the learned potential PET-OMATPES, at its own relaxed structure and not DFT's run on NbVSBr5 [P2/m] finished: MLIP-relaxed volume = 27.44 Å³ per atom, E_form (relaxed and evaluated with an ML potential) = -1.092 eV atom⁻¹, energy above the hull after geometry optimization with a machine-learning force field alone = 58 meV atom⁻¹
the learned potential PET-OMATPES, at its own relaxed structure and not DFT's run on GdTiPt6 [Fm-3m] finished: MLIP-relaxed volume = 16.29 Å³ per atom, E_form (relaxed and evaluated with an ML potential) = -0.919 eV atom⁻¹, energy above the hull after geometry optimization with a machine-learning force field alone = 47 meV atom⁻¹
the learned potential PET-OMATPES, at its own relaxed structure and not DFT's run on Na2NiO3 [P-1] finished: MLIP-relaxed volume = 11.62 Å³ per atom, E_form (relaxed and evaluated with an ML potential) = -1.277 eV atom⁻¹, energy above the hull after geometry optimization with a machine-learning force field alone = 110 meV atom⁻¹
a learned potential, which relaxed it where DFT didn't run on GaSeI [P3m1] finished: MLIP-relaxed volume = 29.49 Å³ per atom, E_form (relaxed and evaluated with an ML potential) = -0.655 eV atom⁻¹, energy above the hull after geometry optimization with a machine-learning force field alone = 39 meV atom⁻¹
the learned potential PET-MAD, at its own relaxed structure and not DFT's run on Li3Pd4In4 [Cmmm] finished: MLIP-relaxed volume = 17.78 Å³ per atom, E_form (relaxed and evaluated with an ML potential) = -0.502 eV atom⁻¹, energy above the hull after geometry optimization with a machine-learning force field alone = 76 meV atom⁻¹
a learned potential, which relaxed it where DFT didn't run on Mn2OF2 [I4_1/amd] finished: MLIP-relaxed volume = 13.46 Å³ per atom, E_form (relaxed and evaluated with an ML potential) = -2.502 eV atom⁻¹, energy above the hull after geometry optimization with a machine-learning force field alone = 107 meV atom⁻¹
a learned potential, which relaxed it where DFT didn't run on LiBeVO4 [Cc] finished: MLIP-relaxed volume = 9.81 Å³ per atom, E_form (relaxed and evaluated with an ML potential) = -2.567 eV atom⁻¹, energy above the hull after geometry optimization with a machine-learning force field alone = 77 meV atom⁻¹
a learned potential, which relaxed it where DFT didn't run on Cu2SO5 [Fddd] finished: MLIP-relaxed volume = 10.90 Å³ per atom, E_form (relaxed and evaluated with an ML potential) = -1.165 eV atom⁻¹, energy above the hull after geometry optimization with a machine-learning force field alone = 36 meV atom⁻¹
the learned potential PET-MAD, at its own relaxed structure and not DFT's run on ScTiRu6B [F-43m] finished: MLIP-relaxed volume = 13.84 Å³ per atom, E_form (relaxed and evaluated with an ML potential) = -0.280 eV atom⁻¹, energy above the hull after geometry optimization with a machine-learning force field alone = 197 meV atom⁻¹
the learned potential PET-MAD, at its own relaxed structure and not DFT's run on Cu4TiO5 [P21/m] finished: MLIP-relaxed volume = 13.34 Å³ per atom, E_form (relaxed and evaluated with an ML potential) = -1.328 eV atom⁻¹, energy above the hull after geometry optimization with a machine-learning force field alone = 110 meV atom⁻¹
the learned potential PET-OMATPES, at its own relaxed structure and not DFT's run on CsV3Pb4Sb [P6/mmm] finished: MLIP-relaxed volume = 29.46 Å³ per atom, E_form (relaxed and evaluated with an ML potential) = -0.138 eV atom⁻¹, energy above the hull after geometry optimization with a machine-learning force field alone = 92 meV atom⁻¹
a learned potential, which relaxed it where DFT didn't run on Zr6Ta4N5 [Amm2] finished: MLIP-relaxed volume = 14.44 Å³ per atom, E_form (relaxed and evaluated with an ML potential) = -1.243 eV atom⁻¹, energy above the hull after geometry optimization with a machine-learning force field alone = 51 meV atom⁻¹
a learned potential, which relaxed it where DFT didn't run on Zr3V2SiSb3 [P6_3/mcm] finished: MLIP-relaxed volume = 18.81 Å³ per atom, E_form (relaxed and evaluated with an ML potential) = -0.581 eV atom⁻¹, energy above the hull after geometry optimization with a machine-learning force field alone = 164 meV atom⁻¹
a learned potential, which relaxed it where DFT didn't run on BaIn2Te4 [I-4] finished: MLIP-relaxed volume = 37.29 Å³ per atom, E_form (relaxed and evaluated with an ML potential) = -0.883 eV atom⁻¹, energy above the hull after geometry optimization with a machine-learning force field alone = 63 meV atom⁻¹
the learned potential PET-OMATPES, at its own relaxed structure and not DFT's run on MgNi2As2 [P-3m1] finished: MLIP-relaxed volume = 16.34 Å³ per atom, E_form (relaxed and evaluated with an ML potential) = -0.352 eV atom⁻¹, energy above the hull after geometry optimization with a machine-learning force field alone = 87 meV atom⁻¹
a learned potential, which relaxed it where DFT didn't run on Fe12NiN4 [Im-3] finished: MLIP-relaxed volume = 10.55 Å³ per atom, E_form (relaxed and evaluated with an ML potential) = 0.036 eV atom⁻¹, energy above the hull after geometry optimization with a machine-learning force field alone = 74 meV atom⁻¹